{"formula": "MoOCl4* → MoCl4* + O* on Mo(110) precovered with 23.2 B/nm²", "case": "simulation cell of 1.12 nm² in the surface plane", "xc": "r2SCAN+rVV10//rev-vdW-DF2", "remark": "the same calculation in rev-vdW-DF2 missed its lab check on clean surfaces' barriers; an earlier saddle may be higher; it binds differently on the clean surface", "energy of the transition state less that on the clean surface, both relative to the gas [eV]": 5.20}
{"formula": "reaction H2* → 2 H* on Ru(0001) precovered with 1.9 dmpd per nm²", "case": "1.59 nm² cell, dmpd: 2,4-dimethylpentadienyl", "xc": "optB88-vdW//rev-vdW-DF2", "remark": "the same calculation in rev-vdW-DF2 missed its lab check on clean surfaces' barriers; the clean surface's cell may differ in width", "energy of the transition state less that on the clean surface, both relative to the gas [eV]": 0.22}